Calculated properties

a-InGaZnO₄ (low density, 5.24 g/cc), Ga atom (neighbours O at 1.75, 1.77 and 1.79 Å; nearest metal Zn at 3.19 Å; 2.48 Å from the defect) at an O vacancy (charge +2; the missing O was bonded to 2 In and 1 Ga; nearest metals In at 2.4 Å, Ga at 2.5 Å, In at 2.6 Å, Ga at 3.2 Å and In at 3.4 Å)
functional: r²SCAN ΔSCF
remark: not checked against measurements; a learned potential made the glass; without the cell's charged background, about 0.2 eV higher per unit of positive charge
ΔBE(Ga 2p) relative to the Ga mean in the defect-free film: 1.62 eV